DFT results

Task: estimate the r²SCAN result for NbCoNi2Al4 (P4/mmm).
Answer: total magnetic moment per atom 0.18 μB/atom

Task: estimate the GGA-PBEsol result for tetragonal Fe3Co2 (I4/mmm, #139).
Answer: total magnetic moment per atom 2.19 μB/atom

Q: What does B3LYP give for Sn2NiF6 (P-3) (spins alternating (10-11) planes)?
A: The total magnetic moment per atom is 0.00 μB/atom.

Task: estimate the r²SCAN+rVV10 result for tetragonal Nb3Co (P4/mmm, #123) (fixed Nb3Ru cell).
Answer: total magnetic moment per atom 0.31 μB/atom